1. reaction Mo(N(CH3)2)4* → Mo(CH3NCH2)(N(CH3)2)3* + H* on Si-terminated hexagonal MoSi2(10-11): harmonic transition-state theory on r2SCAN+rVV10//rev-vdW-DF2 (remark: the same calculation in rev-vdW-DF2 missed its lab check on barriers; the barrier may be too low, as DFT didn't follow the whole path) log10 of the forward rate constant in s⁻¹ (200 °C) 2.9, log10 of the forward rate constant in s⁻¹ (300 °C) 4.9, log10 of the forward rate constant in s⁻¹ (400 °C) 6.4, log10 of the backward rate constant in s⁻¹ (300 °C, per site at unit coverages) -0.8, log10 of the reaction probability per collision from the gas (300 °C) 0.0
2. SiH3OC(CH3)(CHC(CH3)(O))* → SiH2OC(CH3)(CHC(CH3)(O))* + H* on Cu(111): harmonic transition-state theory on optB88-vdW//rev-vdW-DF2 (remark: the same calculation in rev-vdW-DF2 missed its lab check on barriers; a lower, chelated state may have been missed; it probably has a faster way to split) log10 of the forward rate constant in s⁻¹ (200 °C) 12.1, log10 of the forward rate constant in s⁻¹ (300 °C) 12.1, log10 of the forward rate constant in s⁻¹ (400 °C) 12.2
3. reaction H2* + Cl* → HCl* + H* on Si-terminated MnP-type RhSi(011) (axes b < a < c): harmonic transition-state theory on RPBE//rev-vdW-DF2 log10 of the forward rate constant in s⁻¹ (200 °C, per site at unit coverages) -1.7, log10 of the forward rate constant in s⁻¹ (300 °C, per site at unit coverages) 0.3, log10 of the forward rate constant in s⁻¹ (400 °C, per site at unit coverages) 1.6, log10 of the backward rate constant in s⁻¹ (300 °C, per site at unit coverages) 9.9
4. Al(CH3)F(ads) → Al(CH3)(ads) + F(ads) on Al-terminated Al3Ta(110): harmonic transition-state theory on r2SCAN+rVV10//rev-vdW-DF2 (remark: the same calculation in rev-vdW-DF2 missed its lab check on barriers) log10 of the forward rate constant in s⁻¹ (200 °C) 5.6, log10 of the forward rate constant in s⁻¹ (300 °C) 7.0, log10 of the forward rate constant in s⁻¹ (400 °C) 8.1, log10 of the backward rate constant in s⁻¹ (300 °C, per site at unit coverages) 13.1
5. the reaction CHCCHC* → 2 CHC* on Ru(0001): harmonic transition-state theory on RPBE//rev-vdW-DF2 log10 of the forward rate constant in s⁻¹ (200 °C) 0.3, log10 of the forward rate constant in s⁻¹ (300 °C) 2.7, log10 of the forward rate constant in s⁻¹ (400 °C) 4.3, log10 of the backward rate constant in s⁻¹ (300 °C, per site at unit coverages) 1.8
6. CHCCHCO(ads) → CHCCHC(ads) + O(ads) on the Rh(111) surface: harmonic transition-state theory on RPBE//rev-vdW-DF2 log10 of the forward rate constant in s⁻¹ (200 °C) -5.5, log10 of the forward rate constant in s⁻¹ (300 °C) -2.3, log10 of the forward rate constant in s⁻¹ (400 °C) 0.0, log10 of the backward rate constant in s⁻¹ (300 °C, per site at unit coverages) -0.1, log10 of the reaction probability per collision from the gas (300 °C) -0.1
7. the reaction BBB* → B2* + B* on Si-terminated tetragonal WSi2(112): harmonic transition-state theory on RPBE//rev-vdW-DF2 (remark: the surface itself rearranges; a lower path, on which other bonds change too, may exist; only an estimate, as no saddle converged) log10 of the forward rate constant in s⁻¹ (200 °C) 0.4, log10 of the forward rate constant in s⁻¹ (300 °C) 2.5, log10 of the forward rate constant in s⁻¹ (400 °C) 4.1
8. breakdown of CHC already adsorbed on Si-terminated Mo3Si(110) into CH* and adsorbed C: harmonic transition-state theory on RPBE//rev-vdW-DF2 log10 of the forward rate constant in s⁻¹ (200 °C) -2.0, log10 of the forward rate constant in s⁻¹ (300 °C) 0.7, log10 of the forward rate constant in s⁻¹ (400 °C) 2.6, log10 of the backward rate constant in s⁻¹ (300 °C, per site at unit coverages) 7.2
9. conversion of adsorbed Ni(CO)4 and adsorbed oxygen into adsorbed Ni(CO)3 and adsorbed CO2 on Ni(111): harmonic transition-state theory on RPBE//rev-vdW-DF2 (remark: the barrier may be far too high, as the path may not begin at the reactant's lowest pose; only an estimate, as no saddle converged; a reactant or product has no intact minimum) log10 of the forward rate constant in s⁻¹ (200 °C, per site at unit coverages) 0.6, log10 of the forward rate constant in s⁻¹ (300 °C, per site at unit coverages) 2.7, log10 of the forward rate constant in s⁻¹ (400 °C, per site at unit coverages) 4.2
10. reaction AlH(Me-amd)* → Al(Me-amd)* + H* on Al-terminated RuAl(100), Me-amd: N,N'-dimethylacetamidinate: harmonic transition-state theory on r2SCAN+rVV10//rev-vdW-DF2 (remark: the same calculation in rev-vdW-DF2 missed its lab check on barriers) log10 of the forward rate constant in s⁻¹ (200 °C) 2.8, log10 of the forward rate constant in s⁻¹ (300 °C) 4.6, log10 of the forward rate constant in s⁻¹ (400 °C) 5.9, log10 of the backward rate constant in s⁻¹ (300 °C, per site at unit coverages) 12.0
11. reaction Al(CH3)(Cp)* → Al(Cp)* + CH3* on Al-terminated Al3Ti(110): harmonic transition-state theory on rev-vdW-DF2 (remark: this method missed its lab check on barriers) log10 of the forward rate constant in s⁻¹ (200 °C) 11.6, log10 of the forward rate constant in s⁻¹ (300 °C) 11.8, log10 of the forward rate constant in s⁻¹ (400 °C) 12.0, log10 of the backward rate constant in s⁻¹ (300 °C, per site at unit coverages) 11.3
12. CCHCHC(C)O(ads) → CCHCHCC(ads) + O(ads) on the Ir(211) surface: harmonic transition-state theory on r2SCAN+rVV10//rev-vdW-DF2 (remark: the same calculation in rev-vdW-DF2 missed its lab check on barriers; the barrier may be far too high, as the path may not begin at the reactant's lowest pose) log10 of the forward rate constant in s⁻¹ (200 °C) -4.4, log10 of the forward rate constant in s⁻¹ (300 °C) -1.2, log10 of the forward rate constant in s⁻¹ (400 °C) 1.0, log10 of the backward rate constant in s⁻¹ (300 °C, per site at unit coverages) -3.8
13. MoOCl4(ads) → MoCl4(ads) + O(ads) on the Mo(110) surface: harmonic transition-state theory on RPBE//rev-vdW-DF2 (remark: the saddle has no imaginary mode on a rigid slab; it probably has a faster way to split; further bonds break past the saddle) log10 of the forward rate constant in s⁻¹ (200 °C) 11.1, log10 of the forward rate constant in s⁻¹ (300 °C) 11.3, log10 of the forward rate constant in s⁻¹ (400 °C) 11.5, log10 of the backward rate constant in s⁻¹ (300 °C, per site at unit coverages) 1.7, log10 of the reaction probability per collision from the gas (300 °C) 0.0
14. the reaction TiF3* → TiF2* + F* on Si-terminated C54-TiSi2(111) precovered with 8.8 Si per nm², 1.36 nm² cell: harmonic transition-state theory on r2SCAN+rVV10//rev-vdW-DF2 (remark: the same calculation in rev-vdW-DF2 missed its lab check on clean surfaces' barriers) log10 of the forward rate constant in s⁻¹ (200 °C) 6.8, log10 of the forward rate constant in s⁻¹ (300 °C) 7.7, log10 of the forward rate constant in s⁻¹ (400 °C) 8.3, log10 of the backward rate constant in s⁻¹ (300 °C, per site at unit coverages) 6.3
15. the reaction CHCC* → CH* + C2* on Si-terminated CoSi2(111): harmonic transition-state theory on RPBE//rev-vdW-DF2 log10 of the forward rate constant in s⁻¹ (200 °C) 0.3, log10 of the forward rate constant in s⁻¹ (300 °C) 2.6, log10 of the forward rate constant in s⁻¹ (400 °C) 4.3, log10 of the backward rate constant in s⁻¹ (300 °C, per site at unit coverages) 10.1
16. the reaction Ir(PF3)* → Ir* + PF3* on Si-terminated IrSi(011) (axes b < a < c): harmonic transition-state theory on rev-vdW-DF2 (remark: this method missed its lab check on barriers) log10 of the forward rate constant in s⁻¹ (200 °C) -6.7, log10 of the forward rate constant in s⁻¹ (300 °C) -3.4, log10 of the forward rate constant in s⁻¹ (400 °C) -1.0, log10 of the backward rate constant in s⁻¹ (300 °C, per site at unit coverages) 4.6